Crystal & Functional & Valence offset (film less substrate) [eV] & Conduction offset (film less substrate) [eV] \\
\hline
P42/mnm NiF2(110) on Pn-3m SiC2N4(110) & r²SCAN+rVV10 with HSE06 band edges & 0.197 & 0.623 \\
cubic CdTe(100)/cubic OsSi(100) heterointerface, lattice match 2 & r²SCAN+rVV10 with HSE06 band edges & -0.696 & -0.199 \\